the scandium chromium hydride ScCrH2 (Pmmm, No. 47) (on the lattice of ScVH2) was studied in DFT (LDA), where its mean density of states in a window of roughly ±0.2 eV centred on E_F equals 0.621 states/eV per atom, its average electron speed at the Fermi level equals 2.727 10⁵ m/s, its spin polarisation of the electronic states near the Fermi level equals 2.25 % and its maximum local spin moment equals 2.408 μB.

Within DFT (r2SCAN), the barium cobalt fluoride BaCo2F8 (I4/mmm, No. 139) is found to have a maximum local spin moment of 3.150 μB.

the ruthenium cobalt palladium silicide RuCoPdSi6 (I4mm, No. 107) was studied in AM05 (remark: doubtful: it includes the strain energy of another functional's geometry), where its E_form equals -0.44 eV atom⁻¹.

Within DFT (PBE), HfO8Si2Zr (C222, No. 21) is found to have a theoretical E_g of 3.63 eV.